First-principles data

When the Si dopant at a symmetric tilt grain boundary in bcc W (Σ17, boundary plane (530), rotation axis [001]) (interstitial, 3.42 solute atoms per nm²) is calculated with r²SCAN + Landauer transport (remark: this method missed its lab check on pure metals' clean boundaries; the solute changed the boundary's structure; the functionals differ widely on the added resistance; may not be converged), the ΔRA relative to the clean boundary is -0.030 fΩ m², the ASR (area-specific resistance) is 1.51 fΩ m², the electron reflection coefficient R (mean) is 56.0 % and the conductance per area from the Landauer formula is 0.3699 ×10¹⁵ S/m².